- Tl$_{4}$Se$_{3}$S (space group Fmm2, #42): LAK (remark: doubtful: it includes the strain energy of another functional's geometry) TlSe–TlS mixing energy (I4/mcm endmembers as reference) 3.191 meV per atom
- Tl$_{2}$SeS (space group Ima2, #46): optB86b-vdW (remark: doubtful: it includes the strain energy of another functional's geometry) TlSe–TlS mixing energy (I4/mcm endmembers as reference) 4.527 meV per atom